* FeCoNi$_4$ in Pmmm, #47: MEAM (force field) bulk modulus 188 GPa
* β-BaCu$_2$S$_2$, +1.5% [110] uniaxial strain: GW (G₀W₀@PBE) calculated bandgap 0.9 eV; vs experimental value: unstrained BaCu2S2 (phase not stated): band gap = 2.3 eV
* CaOsFeP2 in I-4m2: r2SCAN+SOC electronic density of states near the Fermi level (within about 0.2 eV) 0.386 states/eV per atom
* Ti$_4$CoAu$_8$Al$_3$ in P4/mmm, #123, pressure: 8 GPa: HSE06 hybrid DFT magnetic moment 0.4 μB per atom